Calculations on YScAl2O6 in I-42m with DFT (PBE) yield a unit-cell parameter a of 5.212 Å, a c of 7.353 Å, a ρ of 4.720 g/cc and a ⟨d$_{NN}$⟩ of 1.955 Å.